DFT results

Within r2SCAN+rVV10, ordered MgTe0.5Se0.5 (space group R3m) is found to have a largest longitudinal piezoelectric stress coefficient of 0.25 C/m², a largest longitudinal piezoelectric strain coefficient of 5.2 pC/N, a largest longitudinal piezoelectric voltage coefficient of 81.5 mV m/N, a largest piezoelectric shear coefficient of 8.5 pC/N, a hydrostatic piezoelectric coefficient of 0.5 pC/N and a largest coupling of a longitudinal thickness vibration of 1.3 %.